monoclinic SnAsTe3 (space group P2_1/m) by hybrid DFT (HSE06) -> calculated band gap including spin-orbit coupling 0.00 eV